Computed values

Formula & Space group & Case & Theory & Result \\
\hline
NiMoTiHf (110) surface & #99 & 4.5 Å thin film & r2SCAN & mean distance to the nearest neighbour 2.450 Å; distance between the film's outermost nuclei 2.315 Å; shortest distance between two atoms 2.398 Å \\
Ir$_3$Co$_5$Ti$_4$ & #6 & - & PBEsol & volume 12.7 Å³ per atom \\